First-principles data

PBEsol run on YCoNi2 (R-3m) finished: magnetic moment = 0.35 μB per atom
r2SCAN+rVV10 run on CsTlHgSe2 (Pmc21) finished: magnetic moment = 0.00 μB per atom
r2SCANh run on CuBe2GaSe4 (I-42m) finished: magnetic moment = 0.00 μB per atom
r2SCAN run on LaBiMn2O6 (R32) finished: magnetic moment = 0.80 μB per atom
r2SCAN run on AgCrS2 (R-3m) finished: magnetic moment = 0.00 μB per atom
PBE0 run on KMg(CO3)(HCO3)·H2O (P1) finished: magnetic moment = 0.00 μB per atom
r2SCAN+rVV10 run on TlAgCdSe2 (I-4m2) finished: magnetic moment = 0.00 μB per atom
r2SCAN+rVV10 run on KAgMn3Se4 (Cmm2) finished: magnetic moment = 0.00 μB per atom
PBE run on Y3Sc3FePd2 (P-62m) finished: magnetic moment = 0.03 μB per atom
r2SCAN+rVV10 run on NbVO3(OH) (P21) finished: magnetic moment = 0.00 μB per atom
r2SCAN+rVV10 run on K2NaCuCl6 (Fm-3m) finished: magnetic moment = 0.00 μB per atom
r2SCAN run on Ta3Co2Ni4Ga3 (I4/mmm) finished: magnetic moment = 0.00 μB per atom
r2SCAN+rVV10 run on KCu2VS4 (Ama2) finished: magnetic moment = 0.00 μB per atom
r2SCAN run on PbSnO3 (Fd-3m) finished: magnetic moment = 0.00 μB per atom
r2SCAN run on BaHgTl (P63/mmc) finished: magnetic moment = 0.00 μB per atom
r2SCAN run on Ti5Ru7Sn3 (P3m1) finished: magnetic moment = 0.00 μB per atom
r2SCAN run on Na2RuVO6 (P1) finished: magnetic moment = 0.00 μB per atom
r2SCAN+rVV10 run on Au2TaI2F5 (P-1) finished: magnetic moment = 0.00 μB per atom
r2SCAN run on PdAuHg (P4mm) finished: magnetic moment = 0.00 μB per atom
r2SCAN+rVV10 run on Ba3Yb2O5Cl2 (I4/mmm) (remark: the magnetic order is undecided) finished: magnetic moment = 0.00 μB per atom
r2SCAN run on BaGe3 (P63/mmc) finished: magnetic moment = 0.00 μB per atom
r2SCAN run on Ca2FeOsO6 (P21/m) finished: magnetic moment = 0.00 μB per atom
r2SCAN run on Sc2Pt2Al (Immm) finished: magnetic moment = 0.00 μB per atom
PBE run on La2Pd6Cu3Al8 (R-3m) finished: magnetic moment = 0.00 μB per atom
PBE run on Rb2MnCl6 (P-3m1) finished: magnetic moment = 0.00 μB per atom
r2SCAN+U run on Ba3Mn5O8 (P-4) finished: magnetic moment = 0.31 μB per atom
r2SCAN+rVV10 run on BaFeF4 (Cmc21) finished: magnetic moment = 0.00 μB per atom
r2SCAN+rVV10 run on V2O3(OH) (Pm) finished: magnetic moment = 0.43 μB per atom
PBE run on B2 CoAl (Pm-3m) finished: magnetic moment = 0.00 μB per atom
HSE06+D3 run on CsLa2Br4Cl (C2/m) finished: magnetic moment = 0.00 μB per atom
r2SCAN+U run on Fe3O3(AsO4) (R3m) finished: magnetic moment = 0.00 μB per atom
HSE06 run on Lu2BiO2F5 (Imm2) finished: magnetic moment = 0.00 μB per atom